DFT results

At the RPBE on rescaled r²SCAN geometries level, cleavage through a sheet of Cr on Mo sites in the (100) plane of cubic Mo in Im-3m (chromium sheet concentration 2.52/nm², equivalent to 1 in every 4 primitive planar cells, neutral supercell, split at an interlayer distance of 1.58 Å) (remark: the same calculation in r2SCAN missed its lab check; may be of another magnetic state) shows a change in the relaxed work of separation per Cr atom (its segregation energy from the crystal to the new surface, negative if it embrittles) of -0.49 eV and a relative change in the relaxed work of separation (from the pure crystal's) of -3.3 %.